Crystal & Symmetry & Case & Method & Remark & Result \\
\hline
gaseous WOF4(OMe2) & - & name: (dimethyl ether)tetrafluorooxotungsten & binary-encounter-Bethe (BEB) theory on Hartree-Fock orbitals with an ωB97M-V threshold & not checked against measurements; Hartree-Fock's electronic state may differ from DFT's & k$_{iz}$ (Maxwellian, T$_e$ = 2 eV) 5.5e-17 m³/s; k$_{iz}$ (Maxwellian, T$_e$ = 3 eV) 7.4e-16 m³/s; k$_{iz}$ (Maxwellian, T$_e$ = 5 eV) 7.8e-15 m³/s; k$_{iz}$ (Maxwellian, T$_e$ = 10 eV) 6.2e-14 m³/s \\
Se adsorbed on free-standing single-layer 2H-MoS$_2$ & - & - & dielectric-dependent range-separated hybrid r2SCAN & a charge is only barely stable; such values missed their lab check & charge-state transition level (+/0) referenced to the VBM 0.09 eV; charge-state transition level (+/0) under the CBM 2.66 eV; (+1/0) charge transition level relative to the vacuum level -6.57 eV \\
NH$_3$ adsorbed at the (011) face of IrSi with Si termination (axis convention b < a < c) & - & - & rev-vdW-DF2 & - & ΔE$_{ZPE}$ upon adsorption 0.12 eV; net atoms-in-molecules (AIM) charge of the adsorbate 0.02 e; ΔΦ (after minus before adsorption) at one adsorbate per 1.57 nm² -0.79 eV; maximum harmonic vibrational wavenumber of the adsorbate 3400 cm-1 \\
gaseous Ta(NtBu)(NH2)3 & - & name: triamido(tert-butylimido)tantalum & ωB97X-D3(BJ) & - & net atomic charge of tantalum in the Hirshfeld scheme 0.71 e; net Hirshfeld charge on the t-butylimido ligand -0.28 e; Hirshfeld charge on each NH2 ligand -0.14 e \\
amorphous indium gallium zinc oxide with an atomic ratio of In:Ga:Zn = 1:1:4 & - & O atom (bonded to 1 Ga and 3 Zn at 1.85 to 2.07 Å), defect-free, quenched sample 1 & LAK on r2SCAN geometries & such values missed their lab check; a learned potential made the glass & ¹⁷O quadrupole coupling C_Q (eQV_zz/h) -2.29 MHz \\
hexagonal Re & P6$_3$/mmc & H interstitial migration, no tunneling, in the fastest direction, along [001] & r2SCAN+rVV10 + harmonic transition-state theory on rescaled r2SCAN geometries and vibrations & the same calculation in r2SCAN missed its lab check on activation energies & base-10 logarithm of the diffusivity D (m²/s) at 100 °C -13.9; base-10 logarithm of the diffusivity D (m²/s) at 400 °C -10.5; base-10 logarithm of the diffusivity D (m²/s) at 800 °C -9.0; diffusion activation energy Q (from the slope of the Arrhenius plot at 400 °C) 0.56 eV; log10 of the diffusion pre-exponential factor D$_0$ (m²/s) at 400 °C -6.3 \\
full-Heusler Au$_2$ScAl & - & r2SCAN structure & LAK & - & product of bulk resistivity and electron mean free path, ρ₀λ, for constant mean free path 10.6 ×10⁻¹⁶ Ω m² \\
a shorted capacitor of polar (Pca21) Hf0.5Zr0.5O2 (001) between Mo(110) electrodes & - & 8 cation planes thick, ordered alloy, bcc Mo strained to fit the film, abrupt single-domain model, polarization counted from cubic fluorite, with 1/2 O removed and 1/2 F added for each outermost cation at its top interface, at the bottom electrode & PBEsol with a finer k-mesh on r2SCAN+rVV10 geometries & the same calculation in r2SCAN+rVV10 missed its lab check; includes any change in the interface's bonding & change in electron barrier height on polarisation reversal (pointing away from the electrode minus towards it) 0.21 eV \\
low quartz (SiO$_2$) & - & C$_{i}$, charge +2 & r2SCAN & such values missed their lab check; metastable, as the same atoms form a lower defect & initial-state O 1s core-level shift ΔE$_B$ with respect to the perfect crystal for the atom at 1.7 Å from the defect centre 4.17 eV; initial-state O 1s core-level shift ΔE$_B$ with respect to the perfect crystal for the atom at 1.9 Å from the defect centre 2.54 eV; initial-state ΔE$_B$(O 1s), defective minus perfect crystal, for a single atom 2.0 Å from the defect centre (lower signed value of 2 site types there) 2.56 eV; initial-state O 1s core-level binding energy shift relative to the pristine crystal for an atom 2.0 Å from the defect center (higher value of 2 inequivalent site types at that distance) 4.36 eV; initial-state O 1s core-level shift ΔE$_B$ with respect to the perfect crystal for the atom at 2.6 Å from the defect centre 4.29 eV; initial-state O 1s core-level shift ΔE$_B$ with respect to the perfect crystal for the atom at 3.1 Å from the defect centre 2.20 eV \\
one Re atom on free-standing monolayer h-BN with a six-atom hole (one ring) whose 6 rim atoms each carry one H & - & where it lands & r2SCAN+rVV10 & this method missed its lab check & vertical distance from the sheet midplane 1.44 angstrom \\
B2 RuAl & Pm$\bar{3}$m & W$_{Ru}$ & RPBE & not checked against measurements & isotropic elastic dipole (positive for lattice expansion) 5.3 eV \\
reaction H2O* + O* → 2 OH* on Si-terminated hexagonal MoSi2(10-11) & - & - & r2SCAN+rVV10//rev-vdW-DF2 & the same calculation in rev-vdW-DF2 missed its lab check & E$_{act}$ vs. separately adsorbed reactants 0.18 eV \\